1. hydroxylated β-Ga2O3(010) (5.8 terminal OH/nm², 5.8 bridging OH/nm²), O atom (in C2H6GaO; bonded to H and Ga, and to Ga of the surface; accepting an H bond from O) of the adsorbed product of the step O-GaEt2* + H2O → O-GaEt(OH)* + C2H6 (earlier: GaEt3 binds at O-H and loses Et as C2H6), coverage 0.73 per nm²: r2SCAN ΔSCF on r2SCAN+rVV10 geometries (remark: not checked against measurements; the product may have lower forms) shift in O 1s core ionisation energy relative to oxygen attached to 2 H in H2O gas -2.65 eV, initial-state part of BE(O 1s) − BE(1s of O bonded to 2 H in H2O gas) 0.48 eV, screening term in ΔE_B(O 1s) relative to O bound to 2 H in H2O(g) -3.13 eV
2. Al2O3-on-silicon system with (001) substrate orientation, O atom (bonded to 3 Al at 1.77 to 1.94 Å; 5.1 Å from the defect's centre; 2.7 Å into the amorphous Al2O3 from the interface) at an O vacancy (charge 0; 4.3 Å into the amorphous Al2O3 from the interface) in a stack: HSE06 ΔSCF (remark: atoms' shifts narrowly missed their lab check; one small model of the interface) ΔE_B(O 1s) referenced to the average line position inside the a-Al2O3 layer without the defect -0.40 eV
3. a-HfO2 on a-Al2O3, O atom (bonded to 3 Hf at 2.06 to 2.12 Å; 1.5 Å from the defect's centre; 5.9 Å into the amorphous HfO2 from the other interface) at interstitial H (charge +1; 4.7 Å into the amorphous HfO2 from the interface) in a stack: r2SCAN ΔSCF on HSE06 geometries (remark: atoms' shifts narrowly missed their lab check; one small model of the interface) ΔE_B(O 1s) referenced to the average line position inside the a-HfO2 layer without the defect 0.29 eV
4. hydroxylated monoclinic HfO2(-111), with 2.3 terminal OH and 2.3 bridging OH per nm², O atom (bonded to C, and to Hf of the surface; one of 3 alike) of intact adsorbed dicobalt hexacarbonyl tert-butylacetylene, coverage 0.76 per nm²: HSE06 ΔSCF on r2SCAN+rVV10 geometries (remark: not checked against measurements; less sure, as electrons probably drifted into a level that the hole pulls down) core-level O 1s binding-energy shift (relative to O bonded to C in gaseous CCTBA) -0.16 eV
5. amorphous Ga-Zn-O with Ga:Zn = 1:2, O atom (of a hydroxyl; neighbours Ga at 2.04 Å (which has 5 O), Zn at 2.08 Å (4 O); H at 0.979 Å; 0.98 Å from the defect) at interstitial H (charge +1; as a hydroxyl; nearest metals Ga at 2.4 Å, Zn at 2.5 Å, Zn at 2.6 Å, Zn at 2.8 Å and Ga at 2.9 Å): HSE06 ΔSCF on r2SCAN geometries (remark: a learned potential made the glass; includes a lasting rearrangement of the glass; without the cell's charged background, about 0.2 eV higher per unit of positive charge) ΔBE(O 1s) relative to the O mean in the defect-free film 1.03 eV
6. amorphous In-Ga-O with In:Ga = 1:1, O atom (neighbours Ga at 1.84 Å (which has 4 O), In at 2.08 Å (5 O), In at 2.14 Å (5 O); 3.66 Å from the defect) at an O vacancy (charge +2; the missing O was bonded to 1 In and 2 Ga; nearest metals Ga at 1.7 Å, Ga at 1.8 Å, In at 2.1 Å, Ga at 2.9 Å and Ga at 3.2 Å): HSE06 ΔSCF on r2SCAN geometries (remark: not checked against measurements; a learned potential made the glass; includes a lasting rearrangement of the glass; without the cell's charged background, about 0.2 eV higher per unit of positive charge) ΔBE(O 1s) relative to the O mean in the defect-free film 0.25 eV
7. amorphous In-Ga-Zn oxide (In:Ga:Zn = 2:3:1), O atom (of a hydroxyl; neighbours Ga at 2.02 Å (which has 5 O), Ga at 2.04 Å (6 O), Ga at 2.23 Å (5 O); H at 0.969 Å; 0.97 Å from the defect) at interstitial H (charge -1; as a hydroxyl; nearest metals Ga at 2.4 Å, Ga at 2.5 Å, In at 2.6 Å, Ga at 2.7 Å and In at 2.9 Å): HSE06 ΔSCF on r2SCAN geometries (remark: a learned potential made the glass; it may ionize in a larger cell; metals trap two of the electrons, and in HSE06 such forms are almost never as stable as charge +1; without the cell's charged background, about 0.2 eV higher per unit of positive charge) ΔBE(O 1s) relative to the O mean in the defect-free film 1.32 eV
8. a-HfO2 on a-SiO2, O atom (bonded to 3 Hf at 1.99 to 2.14 Å; 2.2 Å from the defect's centre; 5.0 Å into the amorphous HfO2 from the other interface) at interstitial H (charge -1; 5.2 Å into the amorphous HfO2 from the interface) in a stack: r2SCAN ΔSCF on HSE06 geometries (remark: atoms' shifts narrowly missed their lab check; one small model of the interface; includes a wider rearrangement of the stack) ΔE_B(O 1s) referenced to the average line position inside the a-HfO2 layer without the defect -0.40 eV